Within r²SCAN+DMFT at 600 K with a fixed double counting, paramagnetic, hexagonal TiFeSi [P-62m, hexagonal] is found to have a band gap of the paramagnetic state from DMFT of 0.0 eV, an instantaneous local moment from dynamical mean-field theory of 1.795 μB and a long-time μ_loc (DMFT) of 0.72 μB.